Simulation summary

We ran DD-r²SCAN on a hafnium–sodium defect pair (Hf_Si–Naᵢ) in α-quartz SiO₂ (P3₂21, #154) (net spin moment: 1 μB for charge 0, 0 μB for charge -1) (remark: one charge is never the lowest (negative U); one vibration describes it poorly; such values missed their lab check) and found that its dimensionless Huang–Rhys coupling constant S for the defect relaxing in charge state 0 from its charge -1 geometry is 87, its energy of the effective phonon mode at charge 0, 1D configuration coordinate for the 0/-1 transition is 38 meV, its dimensionless Huang–Rhys coupling constant S for the defect relaxing in charge state -1 from its charge 0 geometry is 80, its energy of the effective phonon mode at charge -1, 1D configuration coordinate for the 0/-1 transition is 33 meV and its PL band width W(0 K) for hole capture by the -1 state is 0.52 eV.

When a carbon–vacancy defect pair (CO–VO) in alpha-Al₂O₃ (R3̄c, #167) (M_tot = 0 μ_B at q = +2, M_tot = 1 μ_B at q = +1, metastable state at q = +2) is calculated with HSE06 (remark: a lower electronic state was found; one vibration describes it poorly; such values missed their lab check), the dimensionless Huang–Rhys coupling constant S for the defect relaxing in charge state +2 from its charge +1 geometry is 29, the energy of the effective phonon mode at charge +2, 1D configuration coordinate for the +2/+1 transition is 40 meV, the dimensionless Huang–Rhys coupling constant S for the defect relaxing in charge state +1 from its charge +2 geometry is 63, the energy of the effective phonon mode at charge +1, 1D configuration coordinate for the +2/+1 transition is 50 meV and the PL band width W(0 K) for hole capture by the +1 state is 0.54 eV.